compound; case; theory; remark; S 2p3/2 BE shift from S bonded to H and C in ethyl mercaptan vapor [eV]
adsorbate-free Si(111) (2×2) surface with adatoms and rest atoms; "S atom (in C2H5S; bonded to C, and to Si of the surface) of reacted EtSH (split into C2H5S (on Si) and H (on Si)), coverage 0.65 per nm²"; HSE06 ΔSCF on r2SCAN+rVV10 geometries; "not checked against measurements; the real surface's full reconstruction is left out; other products may be lower"; -2.47